DFT results

According to r2SCAN, Na3Cu26 (space group P4/mmm) has a density of 6.98 g/cm³, an energy above competing phases of 44 meV/atom, a cohesive energy of 3.56 eV/atom and a states at Fermi level of 0.28 per eV per atom.
According to r²SCAN+U, CuAl3O6 (space group R3) has a density of 4.57 g/cm³ and an energy above competing phases of 57 meV/atom.